Calculated properties

InGaSn [#69] / r²SCAN / mean Bader charge (In): 0.16 e / mean Bader charge (Ga): -0.18 e / mean Bader charge (Sn): 0.03 e
Sc2CuGe [#11] / r²SCAN / mean Bader charge (Sc): 1.50 e / mean Bader charge (Cu): -1.25 e / mean Bader charge (Ge): -1.75 e
Zr3AuC [Cmcm] / r²SCAN / mean Bader charge (Zr): 1.48 e / mean Bader charge (Au): -2.16 e / mean Bader charge (C): -2.28 e
KCoFe(PO4)2 [#14] / r2SCAN+U / mean Bader charge (K): 0.90 e / mean Bader charge (Co): 1.47 e / mean Bader charge (Fe): 2.00 e / mean Bader charge (P): 3.88 e / mean Bader charge (O): -1.52 e
Y3Ni4B4N3 [#139] / r²SCAN / mean Bader charge (Y): 1.90 e / mean Bader charge (Ni): -0.20 e / mean Bader charge (B): 0.42 e / mean Bader charge (N): -2.20 e
Ca4BiNSe [#63] / r2SCAN+rVV10 / mean Bader charge (Ca): 1.41 e / mean Bader charge (Bi): -2.02 e / mean Bader charge (N): -2.03 e / mean Bader charge (Se): -1.59 e
MnRuAs [#189] / r²SCAN / mean Bader charge (Mn): 0.93 e / mean Bader charge (Ru): -0.34 e / mean Bader charge (As): -0.59 e
Hf2VPt [#123] / r²SCAN / mean Bader charge (Hf): 1.11 e / mean Bader charge (V): -0.22 e / mean Bader charge (Pt): -2.01 e
CaAu2Al4 [#62] / r²SCAN / mean Bader charge (Ca): 1.32 e / mean Bader charge (Au): -3.38 e / mean Bader charge (Al): 1.36 e
Y2MnF8 [#12] / r2SCAN+U / mean Bader charge (Y): 2.42 e / mean Bader charge (Mn): 1.69 e / mean Bader charge (F): -0.82 e
Li2Hf(BO3)2 [#147] / r2SCAN+rVV10 / mean Bader charge (Li): 0.91 e / mean Bader charge (Hf): 2.80 e / mean Bader charge (B): 2.41 e / mean Bader charge (O): -1.57 e
HfAuGa2 [#123] / r²SCAN / mean Bader charge (Hf): 1.52 e / mean Bader charge (Au): -1.18 e / mean Bader charge (Ga): -0.17 e
Mg2Ag3Ga [#10] / r²SCAN / mean Bader charge (Mg): 1.57 e / mean Bader charge (Ag): -1.06 e / mean Bader charge (Ga): 0.04 e
Sc2RhPt [#123] / r²SCAN / mean Bader charge (Sc): 1.63 e / mean Bader charge (Rh): -1.47 e / mean Bader charge (Pt): -1.79 e
RbTl2InBr4 [#10] / r2SCAN+rVV10 / mean Bader charge (Rb): 0.83 e / mean Bader charge (Tl): 0.67 e / mean Bader charge (In): 0.72 e / mean Bader charge (Br): -0.72 e
Hf3ZrMn2 [#123] / r²SCAN / mean Bader charge (Hf): 0.38 e / mean Bader charge (Zr): 0.37 e / mean Bader charge (Mn): -0.76 e
Rh2MoGa [#123] / r²SCAN / mean Bader charge (Rh): -0.68 e / mean Bader charge (Mo): 0.77 e / mean Bader charge (Ga): 0.58 e
Na2Tl2OsO6 [#12] / r²SCAN / mean Bader charge (Na): 0.89 e / mean Bader charge (Tl): 0.85 e / mean Bader charge (Os): 2.84 e / mean Bader charge (O): -1.05 e
RbLiNp2S4 [Cmcm] / r²SCAN / mean Bader charge (Rb): 0.82 e / mean Bader charge (Li): 0.87 e / mean Bader charge (Np): 1.88 e / mean Bader charge (S): -1.36 e
Rb3BaZn2F9 [#164] / r²SCAN / mean Bader charge (Rb): 0.90 e / mean Bader charge (Ba): 1.69 e / mean Bader charge (Zn): 1.50 e / mean Bader charge (F): -0.82 e
Ti5Co6Al [#71] / r²SCAN / mean Bader charge (Ti): 1.35 e / mean Bader charge (Co): -1.36 e / mean Bader charge (Al): 1.42 e
LiMn(CO3)(SO4) [P21] / r2SCAN+U / mean Bader charge (Li): 0.93 e / mean Bader charge (Mn): 1.87 e / mean Bader charge (C): 2.37 e / mean Bader charge (S): 4.12 e / mean Bader charge (O): -1.33 e
C20H14ClN [#2] / r2SCAN+rVV10 / mean Bader charge (C): 0.04 e / mean Bader charge (H): 0.06 e / mean Bader charge (N): -1.28 e / mean Bader charge (Cl): -0.28 e
Zr5Si3B [#193] / r²SCAN / mean Bader charge (Zr): 1.37 e / mean Bader charge (Si): -1.74 e / mean Bader charge (B): -1.63 e
Sc3Ir2Au [P4/mmm] / r²SCAN / mean Bader charge (Sc): 1.64 e / mean Bader charge (Ir): -1.77 e / mean Bader charge (Au): -1.36 e
Na2SrUF8 [#119] / r2SCAN+U / mean Bader charge (Na): 0.92 e / mean Bader charge (Sr): 1.72 e / mean Bader charge (U): 2.89 e / mean Bader charge (F): -0.81 e
Sr2Cu2Au [C2/m] / r²SCAN / mean Bader charge (Sr): 1.33 e / mean Bader charge (Cu): -0.72 e / mean Bader charge (Au): -1.23 e
Rb2PdVS4 [#70] / r2SCAN+rVV10 / mean Bader charge (Rb): 0.83 e / mean Bader charge (Pd): 0.17 e / mean Bader charge (V): 1.55 e / mean Bader charge (S): -0.84 e
Ba6BiAs2Br3 [#12] / r2SCAN+rVV10 / mean Bader charge (Ba): 1.35 e / mean Bader charge (Bi): -1.77 e / mean Bader charge (As): -1.88 e / mean Bader charge (Br): -0.86 e
TlZnRuCl6 [P312] / r2SCAN+rVV10 / mean Bader charge (Tl): 0.80 e / mean Bader charge (Zn): 1.21 e / mean Bader charge (Ru): 1.22 e / mean Bader charge (Cl): -0.54 e
Ni2P2O7 [C2/m] / r2SCAN+U / mean Bader charge (Ni): 1.44 e / mean Bader charge (P): 3.91 e / mean Bader charge (O): -1.53 e
Ba2AgIn [P4/mmm] / r²SCAN / mean Bader charge (Ba): 1.12 e / mean Bader charge (Ag): -1.05 e / mean Bader charge (In): -1.18 e